AM05 run on VTi₄N₄ (I4/m, #87), substitutional molybdenum on the vanadium site, site fraction 1/4 (remark: doubtful: it includes the strain energy of another functional's geometry) finished: substitution energy = 0.73 eV
r²SCAN+rVV10 run on Ga₄PtRh₃Sr₂ (P4̄m2, #115) finished: density of states within about 0.4 eV of the Fermi level = 0.378 states/eV per atom
MACE-MPA-0 (machine-learned potential) run on (100) TiZrN surface (Pmn2₁, #31), t_film = 6.3 Å finished: surface energy = 2.10 J/m²
r²SCAN+rVV10 run on GaCu₄La (F4̄3m, #216), substitutional gold on the copper site, site fraction 1/16 finished: substitution energy = -0.49 eV
optB88-vdW run on Sn₄AlAg₃Ca₂ (P4̄m2, #115), neutral silver vacancy (5-fold site), calculated in a cell of 30 atoms finished: density of states within about 0.4 eV of the Fermi level = 0.284 states/eV per atom
optB88-vdW run on Pd₆AgYO₈ (Pm3̄, #200), neutral oxygen self-interstitial, 32-atom supercell, referenced to the pure elements (remark: doubtful: it includes the strain energy of another functional's geometry) finished: formation energy = 2.27 eV
SevenNet-l3i5+D3(BJ) (machine-learned potential) run on TiSr₄Ba₂O₈ (I4/mmm, #139) finished: elastic Debye temperature = 395.6 K
r2SCAN run on Ag₆AsPO₈ (R3, #146) finished: volume = 14.1 Å³ per atom
TASK run on lutetium tantalate (I4₁/a, #88) finished: onset of strong absorption (10 per μm) = 5.827 eV, reflectance at 589 nm = 11.78 %, refractive index at 589 nm = 2.045, extinction coefficient at 589 nm = 0.000, refractive index at 193 nm = 2.698, extinction coefficient at 193 nm = 0.944
rVV10 run on ZrHf₄S₈Te₂ (C2/m, #12), freestanding sheet, thickness of 2 layers finished: work function = 5.16 eV
r2SCAN run on sodium hexafluorostannate (P4₂/mnm, #136), neutral fluorine self-interstitial, 36-atom supercell, referenced to the pure elements finished: formation energy = 0.62 eV
PBEsol run on yttria (C2/m, #12) finished: mean electron effective mass = 0.78 electron masses